Compound	Space group	Functional	Result
Ca₂SrO₃	No. 71	HSE06 hybrid DFT	computed E_g^dir 5.16 eV
HgLa₂O₄	No. 12	HSE06 hybrid DFT	computed E_g^dir 3.99 eV; computed electronic band gap E_g with SOC included 3.80 eV
BaBe(AsO4)F	Cc	HSE06 hybrid DFT	computed E_g^dir 6.94 eV
In₂CdCu₂Se₅	No. 20	HSE06 hybrid DFT	computed E_g^dir 0.82 eV; computed electronic band gap E_g with SOC included 0.74 eV
SrWN3	P21/c	HSE06 hybrid DFT	computed E_g^dir 2.32 eV; computed electronic band gap E_g with SOC included 2.15 eV; density 7.04 g/cm3; energy relative to competing phases 108 meV atom⁻¹
N₄S₄O₂	No. 14	HSE06 hybrid DFT	computed E_g^dir 2.45 eV
FeThAsN	No. 129	HSE06 hybrid DFT	computed E_g^dir 1.02 eV
Y2OS2	P21/c	HSE06 hybrid DFT	computed E_g^dir 3.67 eV; computed electronic band gap E_g with SOC included 3.55 eV